Simulation summary

Sc substituting for Ti (site 1 of 3) in Ti5Sn2 (C2/m) (1 in 20) was studied in HISS, where its DOS near E_F (about ±0.4 eV) equals 0.531 states/eV per atom.

A neutral Cs vacancy in CsIrS2 (P63/mmc) (32-atom cell, from the pure elements) was studied in r2SCAN meta-GGA, where its energy of formation equals 1.53 eV.